Computed values

Ba6Pt2Au [P-31m], neutral Ba vacancy, 27-atom cell / GGA-PBEsol (remark: doubtful) / DOS near E$_{F}$ (about ±0.4 eV): 0.618 states/eV per atom
YTaCo$_{4}$B$_{4}$ [P4/mmm], neutral boron vacancy (4-fold site), 40-atom cell / HSE12s / DOS near E$_{F}$ (about ±0.4 eV): 0.337 states/eV per atom
Sc$_{5}$Sb$_{4}$Se [Immm], neutral scandium interstitial, 30-atom cell / HISS / DOS near E$_{F}$ (about ±0.4 eV): 0.356 states/eV per atom
Sc$_{8}$In$_{2}$AlGa [Imm2] / DFT-LDA / DOS near E$_{F}$ (about ±0.4 eV): 1.197 states/eV per atom
LaRh$_{4}$Ge$_{2}$ [P4$_{2}$/mnm], neutral lanthanum vacancy, 28-atom cell / GGA-PBEsol / DOS near E$_{F}$ (about ±0.4 eV): 0.690 states/eV per atom
SnSi5CGe5 [Cm], neutral Ge-on-Si antisite (site 5 of 5), 36-atom cell / GFN1-xTB (tight binding) / DOS near E$_{F}$ (about ±0.4 eV): 0.135 states/eV per atom
Ga$_{3}$S$_{4}$ [I4$_{1}$/amd], neutral hydrogen interstitial, 28-atom cell / HSE06 hybrid DFT / DOS near E$_{F}$ (about ±0.4 eV): 0.191 states/eV per atom
Ti$_{2}$CuAl$_{3}$ [R$\bar{3}$m], neutral copper vacancy, 48-atom cell / HISS / DOS near E$_{F}$ (about ±0.4 eV): 0.579 states/eV per atom
AuCu$_{7}$Sn$_{8}$ [P$\bar{3}$m1], neutral tin vacancy (site 3 of 4), 48-atom cell / GGA-PBEsol / DOS near E$_{F}$ (about ±0.4 eV): 0.343 states/eV per atom
ZrCo$_{4}$Au [F$\bar{4}$3m] / HSE12 / DOS near E$_{F}$ (about ±0.4 eV): 0.210 states/eV per atom / DOS spin polarization near E$_{F}$: 25.84 % / max. atomic spin moment m$_{s}$: 2.041 μB
SrReSi [P4/nmm] / N12 / DOS near E$_{F}$ (about ±0.4 eV): 0.824 states/eV per atom
Ta$_{5}$NbCd$_{4}$ [Cmmm] / r2SCAN meta-GGA / DOS near E$_{F}$ (about ±0.4 eV): 0.507 states/eV per atom / mixing energy relative to Ta$_{3}$Cd$_{2}$ and Nb$_{3}$Cd$_{2}$ in the I4/mmm structure: 1.267 meV per atom
LaSnBi$_{2}$ [P4/mmm], neutral bismuth on the tin site, 32-atom cell / WC / DOS near E$_{F}$ (about ±0.4 eV): 0.619 states/eV per atom
V$_{2}$CoAl [I4/mmm], neutral vanadium on the aluminum site, 32-atom cell / GGA-PBEsol / DOS near E$_{F}$ (about ±0.4 eV): 0.948 states/eV per atom / DOS spin polarization near E$_{F}$: 0.51 % / max. atomic spin moment m$_{s}$: 0.373 μB
Ti$_{4}$WAl$_{2}$C$_{3}$ [R3m], neutral aluminum vacancy (next to 6 Al and 6 Ti), 40-atom cell / HSE06 hybrid DFT / DOS near E$_{F}$ (about ±0.4 eV): 0.316 states/eV per atom
SrAu3Si2 [P-1] / HISS / DOS near E$_{F}$ (about ±0.4 eV): 0.303 states/eV per atom
Hf$_{2}$Ga$_{2}$Al [Fdd2], neutral gallium on the aluminum site, 30-atom cell / HSE12s / DOS near E$_{F}$ (about ±0.4 eV): 0.397 states/eV per atom
In$_{3}$Se [R$\bar{3}$m] / r²SCAN+SOC / DOS near E$_{F}$ (about ±0.4 eV): 0.371 states/eV per atom
ZrCu$_{2}$Ga [Fm$\bar{3}$m], mercury substitutional on gallium, 1 in 8 / DFT-LDA / DOS near E$_{F}$ (about ±0.4 eV): 0.293 states/eV per atom
TaNbW$_{2}$ [P4/mmm], chromium substitutional on niobium, 1 in 8 / GGA-PBEsol / DOS near E$_{F}$ (about ±0.4 eV): 0.676 states/eV per atom
Ir$_{3}$Pt [P4/mmm], palladium substitutional on platinum, 1 in 8 / r²SCAN+rVV10 / DOS near E$_{F}$ (about ±0.4 eV): 1.002 states/eV per atom
Pd$_{5}$Se$_{2}$ [P$\bar{1}$], sulfur substitutional on selenium, 1 in 8 / r²SCAN+SOC / DOS near E$_{F}$ (about ±0.4 eV): 0.591 states/eV per atom
NbV3O8 [Pm] / GGA-PBEsol / DOS near E$_{F}$ (about ±0.4 eV): 0.344 states/eV per atom / DOS spin polarization near E$_{F}$: 66.51 % / max. atomic spin moment m$_{s}$: 1.110 μB
Ca$_{6}$Al$_{2}$O [C2/m], neutral oxygen interstitial, 36-atom cell / HSE06 hybrid DFT / DOS near E$_{F}$ (about ±0.4 eV): 0.525 states/eV per atom